At the PBE0-D3(BJ)/SMD//B3LYP-D4 with 12 explicit outer waters level, the [TiF₃(OH)(H₂O)₂]/[TiF₃(OH)(H₂O)₂]⁻ couple in aqueous solution (remark: the method's mean absolute error on like measurements is 0.19 V) shows a standard reduction potential vs SHE of -0.24 V.

At the PBE0-D3(BJ)/SMD//B3LYP-D4 with no outer waters level, the reduction [MoO₃F(H₂O)]⁻ + H₂O + H⁺ + e⁻ = [MoOF(OH)₃(H₂O)]⁻ in aqueous solution (remark: the same calculation in ωB97M-V/SMD missed its lab check; the method's mean absolute error on like measurements is 0.38 V) shows a standard reduction potential vs SHE of -0.11 V.

According to LC-ωPBE-D3(BJ)/SMD//B3LYP-D4 with no outer waters, the aqueous half-reaction [TiCl(OH)(H2O)4]²⁺ + H⁺ + e⁻ ⇌ [TiCl(H2O)5]²⁺ (remark: the same calculation in ωB97M-V/SMD missed its lab check; the method's mean absolute error on like measurements is 0.44 V) has a standard reduction potential vs SHE of 0.92 V.

At the LC-ωPBE-D3(BJ)/SMD//B3LYP-D4 with no outer waters and a literature proton hydration energy level, the [TiCl₄(H₂O)₂]/[TiCl₄(H₂O)₂]⁻ couple in aqueous solution (remark: the same calculation in ωB97M-V/SMD missed its lab check; the method's mean absolute error on like measurements is 0.44 V) shows a standard reduction potential vs SHE of 0.75 V.

According to ωB97M-V/SMD//B3LYP-D4 with no outer waters, the aqueous half-reaction [WO3F(OH)]²⁻ + H2O + H⁺ + e⁻ ⇌ [WOF(OH)4]²⁻ (remark: this method missed its lab check; the method's mean absolute error on like measurements is 0.49 V) has a standard reduction potential vs SHE of -0.60 V.

According to ωB97M-V/SMD//B3LYP-D4 with no outer waters, the half-cell reaction [Sn(C₂O₄)(OH)₃(H₂O)]⁻ + 2 H⁺ + 2 e⁻ ⇌ [Sn(C₂O₄)(OH)]⁻ + 3 H₂O (aqueous) (ligand, in any protonation state: oxalate) (remark: this method missed its lab check; the method's mean absolute error on like measurements is 0.49 V) has a standard reduction potential vs SHE of 0.30 V.

At the r²SCAN-D4/SMD//B3LYP-D4 with no outer waters level, the aqueous half-reaction [VOF2(OH)(H2O)]⁻ + H2O + H⁺ + e⁻ ⇌ [VF2(OH)2(H2O)2]⁻ (remark: the same calculation in ωB97M-V/SMD missed its lab check; the method's mean absolute error on like measurements is 0.26 V) shows a standard reduction potential vs SHE of -0.44 V.

According to r²SCAN-D4/SMD//B3LYP-D4 with 12 explicit outer waters, the aqueous half-reaction [TiOCl(H2O)4]⁺ + H⁺ + e⁻ ⇌ [TiCl(OH)(H2O)4]⁺ (remark: the method's mean absolute error on like measurements is 0.30 V) has a standard reduction potential vs SHE of -0.47 V.